DFT results

DFT-r2SCAN gives Cu<sub>3</sub>TaTeSe<sub>3</sub> (R3m, #160) a high-frequency relative permittivity of 7.04, a lattice contribution to the static dielectric constant of 0.27, an index of refraction of 2.65, a n<sub>max</sub> − n<sub>min</sub> of 0.035, a reflectivity below the band gap of 0.205 and an electronic part of the polarisability (α<sub>el</sub>) of 30.2 Å³ per formula unit.
r²SCAN+SOC predicts that holes in BeGeAsP (I212121) (remark: The undoped crystal's own electrons and holes change the coefficient by 10 μV/K or more up to 10¹⁸ per cm³ at 900 K, and the second set's often at heavier doping and lower temperature too. Those values hang on the gap, and on giving electrons and holes the same relaxation time. r2SCAN usually makes a gap too narrow. HSE06 gives these bands a gap of 1.32 eV) has a peak τ-scaled power factor σS²/τ at 300 K under the constraint abs(S) ≥ 100 μV K⁻¹ of 8.6 ×10¹⁰ W/(m K² s) and a peak τ-scaled power factor σS²/τ at 600 K under the constraint abs(S) ≥ 100 μV K⁻¹ of 34 ×10¹⁰ W/(m K² s).